Calculated properties

Al(N(CH₃)₂)2(EtCp)(ads) → Al(N(CH₃)₂)2(ads) + EtCp(ads) on CoAl(110) with mixed Al/Co termination; harmonic transition-state theory on RPBE//rev-vdW-DF2 (remark: an adsorbate's ring lies on the surface, and has nearly left its metal); log10 of the rate constant of the forward reaction in s⁻¹ at 200 °C 12.8; log10 of the rate constant of the forward reaction in s⁻¹ at 300 °C 13.0; log10 of the rate constant of the forward reaction in s⁻¹ at 400 °C 13.1
β-Si₃N₄(0001) at a coverage of 6.0 F nm⁻² plus 6.0 NH nm⁻², top Si atom (originally bonded to 3 N and 1 F) carrying 1 SCH3 (the surface has 1 F fewer), lateral cell area of 1.50 nm²; r²SCAN+rVV10; QTAIM charge of the Si atom 3.12 e; total ligand charge by Bader partitioning -0.70 e; displacement of the Si atom toward the vacuum 0.05 Å; shortest Si-surface bond distance, d_min 1.70 Å; number of remaining Si–surface bonds 3
protonolysis reaction MoCl₃I₂(g) + HI(g) → MoCl₂I₃(g) + HCl(g); transition-state theory with Eckart tunneling on PBE0-D3(BJ)//ωB97X-D3(BJ) (remark: the same calculation in ωB97M-V missed its lab check on rates); log10 of the bimolecular rate constant in cm³/(molecule·s) at 100 °C (high-pressure limit) -15.8; log10 of the bimolecular rate constant in cm³/(molecule·s) at 200 °C (high-pressure limit) -15.4; log10 of the bimolecular rate constant in cm³/(molecule·s) at 300 °C (high-pressure limit) -15.1; log10 of the bimolecular rate constant in cm³/(molecule·s) at 400 °C (high-pressure limit) -14.9
initially bare TiN(100) slab with O in place of N at 11.2 per nm², recoil ejection of TiO from the surface, kick along the outward normal to the group TiO as a whole with ligands that it shared with its neighbours, which has 4 Ti-O and 3 O-Ti bonds to the surface and whose Ti lies 0.88 Å below the highest atom, 0.71 nm² cell at 0 K, one trajectory after a recoil of 7.328 eV, the departing fragment being the kicked atoms with any ligands that hung on them, less any that have broken away; r²SCAN molecular dynamics; restoring (binding) force on the ejecting fragment at 12.82 fs 3.61 eV/Å; restoring (binding) force on the ejecting fragment at 25.28 fs 3.71 eV/Å; restoring (binding) force on the ejecting fragment at 41.71 fs 3.05 eV/Å; restoring (binding) force on the ejecting fragment at 63.97 fs 3.45 eV/Å; restoring (binding) force on the ejecting fragment at 111.15 fs 0.05 eV/Å; restoring (binding) force on the ejecting fragment at 167.29 fs -0.46 eV/Å
alpha-alumina (No. 167), complex of Ga on the Al site and La on the Al site, charge +1, spin 1/2, about C1 symmetry, nucleus: O with 2 Al at 1.89 to 1.94 Å, 1 Ga at 1.94 Å, 1 O at 2.13 Å and 1 La at 2.22 Å, 2.13 Å from the atom with the most spin; HSE06; ¹⁷O principal hyperfine coupling constant (smallest in magnitude) -14.4 MHz; principal component of A(¹⁷O) with the second-largest magnitude -15.5 MHz; ¹⁷O A-tensor eigenvalue of largest magnitude -177 MHz; core-polarization contribution to the ¹⁷O isotropic hyperfine coupling constant 45.2 MHz
baddeleyite-type hafnium oxide, complex of Al on the Hf site and Zr on the Hf site, charge 0, spin 1/2, about C1 symmetry, nucleus: O with 1 Al at 1.85 Å and 2 Hf at 2.04 to 2.13 Å, 2.65 Å from the atom with the most spin; r²SCAN on HSE06 geometries (remark: a lower, rearranged state exists); ¹⁷O nuclear quadrupole coupling e²Qq/h -0.86 MHz; spin density integrated over the atom's Voronoi cell 0.055 electrons
orthorhombic titanium disilicide (No. 63), tin impurity atoms dissolved, element-rich limits at μ_i = μ_i(pure element) or where a vacancy formation energy reaches zero, other compounds neglected; optB86b-vdW on r²SCAN geometries (remark: not checked against measurements); Ti-rich equilibrium activation enthalpy of interstitial diffusion, with its most stable site as the zero of energy 7.42 eV; Si-rich equilibrium activation enthalpy of interstitial diffusion, with its most stable site as the zero of energy 6.58 eV
(CH₃)₂NNH₂* → N(CH₃)₂* + NH₂* on Rh(111) precovered with 6.0 Cl atoms/nm², simulation cell of 1.01 nm² in the surface plane; harmonic transition-state theory on optB88-vdW//rev-vdW-DF2 (remark: the same calculation in rev-vdW-DF2 missed its lab check on clean surfaces' barriers; the layer rearranges into a higher form than its reference, and a lower one may exist; any barrier to entering the layer is left out; may be too fast, as any rise to the separated fragments isn't counted); log10 of the reactive sticking coefficient at 300 °C, neglecting site blocking by the layer 0.0
(101) surface of α-cristobalite SiO₂ with 4.9 Q³ silanols/nm², band of the O-H stretch of weakly hydrogen-bonded OH bonded to Si (2 modes per cell) at the reacting site before the step O-HfCl3* + H2O2 → O-HfCl2(OOH)* + HCl (earlier: HfCl4 binds at O-H and loses Cl as HCl), lateral cell size 1.6 nm²; PBEsol (remark: not checked against measurements); IR band intensity per simulation cell (electric field along the surface normal) 140 km/mol
hydroxyl-terminated bixbyite Y₂O₃(111) with 3.1 bridging OH groups per square nanometer, surface Y atom (bonded to 5 O, and to N of the adsorbate; 1.3 Å below the adsorbate-free surface's top heavy atom; one of 2 alike) beside the adsorbed product of the step O-H* + Ti(NMe2)4 → O-Ti(NMe2)3* + HNMe2, at a coverage of 0.52/nm²; r²SCAN ΔSCF on r²SCAN+rVV10 geometries (remark: its lab check passed, but had no case like this; the product may have lower forms; less sure for a transition metal in a compound); XPS chemical shift of Y 3d5/2 from the substrate component 0.13 eV; Y 3d5/2 CLS in the initial-state approximation, relative to the substrate peak 0.16 eV; screening component of the substrate-referenced yttrium 3d5/2 binding-energy shift -0.03 eV
SnSSe stacked AbC BaC on a ZrSe₂ layer, its S side down and Se side up (S-Sn-Se), stacking notation starts at the bottom, capitals mark anions, common in-plane lattice imposed on the layers; optB86b-vdW (remark: not checked against measurements); E_v vs. top-surface vacuum level -5.499 eV; E_CBM w.r.t. the vacuum above the top surface -5.308 eV
Al(CH₃)(CH₃CH(CH₂)CH₃) adsorbed on Al-terminated D0₂₃-ZrAl₃(110); r²SCAN+rVV10//rev-vdW-DF2 (remark: the same calculation in rev-vdW-DF2 missed its lab check; some starts fell apart, so it may be short-lived); formation energy referenced to solid Al and gas-phase CH₄ and H₂ 2.61 eV